DFT results

According to r2SCAN+rVV10, the reaction [C6H6N]* + MoCl5 → Cl* + [C6H6N]MoCl4 at a full inhibitor layer of aniline (bound by aniline + OH* → C6H6N* + H2O; 4.5 per nm²), less one molecule per cell, on non-crystalline Al2O3 with 7.2 surface OH groups per square nanometer (supercell area of 1.11 nm²) (remark: not checked against measurements; one patch of a glass that a learned potential made; the slab has a lower form) has an energy of the separated products relative to the separated reactants of -0.58 eV.